DFT results

With r2SCAN+rVV10, we obtain for a surface Ru atom (bonded to 6 Al and 4 Ru, and to O of the adsorbate; 0.1 Å above the adsorbate-free surface's top heavy atom; one of 2 alike) beside reacted W(CO)6 (split into C4O4W (on Al and Ru) and 2 × CO (on Ru)) on clean (110)-oriented RuAl surface (coverage 1.00 per nm²) (remark: other products may be lower) a d_min(Ru–Al) of 2.54 angstrom, a maximum Ru–Al bond length of 2.65 angstrom, a length of the shortest ruthenium–ruthenium bond of 2.91 angstrom, a longest Ru–Ru bond of 3.11 angstrom and a d(Ru–O_ads) of 2.27 angstrom.